LDA (VWN) predicts that hexagonal ordered Ta0.5Nb0.5WS2Se2 in P-6m2, #187 ((0001)-plane biaxial strain: +1.6%) has an electronic DOS in a window of about ±0.4 eV centered on the Fermi energy of 0.416 states/eV per atom.
DFT-LDA gives hexagonal intermetallic HfMn2 in P63/mmc, #194 ((11-20)-plane biaxial strain: +2%) an electronic DOS in a window of about ±0.4 eV centered on the Fermi energy of 1.264 states/eV per atom, an E(ε) − E(0) of 7.701 meV atom⁻¹ and a mean in-plane normal stress in the tension-positive convention of 4.596 GPa.
DFT (PBE) predicts that hexagonal intermetallic Mg17La2 in P63/mmc, #194 ((11-20)-plane biaxial strain: -1%) has an electronic DOS in a window of about ±0.4 eV centered on the Fermi energy of 0.461 states/eV per atom, an E(ε) − E(0) of 1.350 meV atom⁻¹ and a mean in-plane normal stress in the tension-positive convention of -0.883 GPa.
DFT (PBE) gives orthorhombic Co3NiSi8 (cobalt nickel silicide) in Cmmm, #65 (+2% biaxial strain parallel to (010), zero out-of-plane strain) an electronic DOS in a window of about ±0.4 eV centered on the Fermi energy of 0.294 states/eV per atom and a mean in-plane normal stress in the tension-positive convention of 6.786 GPa.
DFT (r2SCAN) predicts that monoclinic Ta5Pt3Si8 (tantalum platinum silicide) in Pm, #6 ((001)-plane biaxial strain: +1.5%) has an electronic DOS in a window of about ±0.4 eV centered on the Fermi energy of 0.386 states/eV per atom, an E(ε) − E(0) of 4.590 meV atom⁻¹ and a mean in-plane normal stress in the tension-positive convention of 3.061 GPa.
TPSS gives tetragonal intermetallic LuRe4Al8 in I4/mmm, #139 (at 4 GPa) an electronic DOS in a window of about ±0.4 eV centered on the Fermi energy of 0.357 states/eV per atom.
DFT (r2SCAN) gives TaSiC2 in Pm (-2.25% uniaxial strain along [001], other dimensions held) an electronic DOS in a window of about ±0.4 eV centered on the Fermi energy of 0.307 states/eV per atom, an E(ε) − E(0) of 6.863 meV atom⁻¹ and an applied uniaxial stress (σ > 0 for tension) of -7.996 GPa.
DFT (PBE) predicts that orthorhombic FeAuOS in Cmme, #67 has an electronic DOS in a window of about ±0.4 eV centered on the Fermi energy of 0.666 states/eV per atom and a largest local spin magnetic moment μ_spin of 3.267 Bohr magnetons.
BLYP predicts that orthorhombic WVO4 (tungsten vanadium oxide) in Pmn21, #31 has an electronic DOS in a window of about ±0.4 eV centered on the Fermi energy of 0.450 states/eV per atom, a spin polarization near EF of 36.38 % and a largest local spin magnetic moment μ_spin of 1.210 Bohr magnetons.
LAK predicts that orthorhombic La4Mn3FeSi4 (lanthanum manganese iron silicide) in Pmm2, #25 ((001)-plane biaxial strain: -1.5%) has an electronic DOS in a window of about ±0.4 eV centered on the Fermi energy of 0.766 states/eV per atom, a spin polarization near EF of -30.33 % and a largest local spin magnetic moment μ_spin of 2.925 Bohr magnetons.
DFT-LDA gives TaNbMo2Ni12 in Pmm2 (-2.25% biaxial strain in the (001) plane, other dimensions held) an electronic DOS in a window of about ±0.4 eV centered on the Fermi energy of 0.636 states/eV per atom and a mean in-plane normal stress in the tension-positive convention of -15.57 GPa.
rev-vdW-DF2 gives trigonal ZrCSi2Te8 in P3m1, #156 an electronic DOS in a window of about ±0.4 eV centered on the Fermi energy of 0.658 states/eV per atom.